DFT results

With one-shot HSE06 on r2SCAN+rVV10 orbitals and geometries, we obtain for an M-phase (P21/c) ZrO2 (110) film with 8 layers of metal ions and vacuum on both sides (O → 2 Cl substitution, 1 per 39 Å² on each side) (remark: not checked against measurements; the k-mesh can miss a band edge) a bulk-referenced electron affinity (average of the two surfaces) of 4.22 eV. Calculations on an isolated slab with 2 metal-atom layers built from bulk ferroelectric Pca21 Hf0.5Zr0.5O2 in the (111) orientation (c as the polar axis, Hf and Zr alternating plane by plane, 45 Å² slab cell with 1 × (F replacing O on its negative face plus F⁻ added on its positive face)) with one-shot HSE06 on r2SCAN+rVV10 orbitals and geometries (remark: not checked against measurements; the k-mesh can miss a band edge) yield an electron affinity of the P+ face measured from the bulk EC of 2.77 eV and an EA (bulk band edge, negative polar face) of 2.24 eV. With one-shot HSE06 on r2SCAN+rVV10 orbitals and geometries, we obtain for an isolated slab with 5 metal-atom layers built from bulk ferroelectric Pca21 HfO2 in the (111) orientation (polar axis along c, 4 H2O adsorbed on each surface per 45 Å² cell) (remark: not checked against measurements; some molecules are loosely bound and turn easily; sensitive to the arrangement of H; the k-mesh can miss a band edge) an electron affinity of the P+ face measured from the bulk EC of -0.49 eV and an EA (bulk band edge, negative polar face) of 1.27 eV.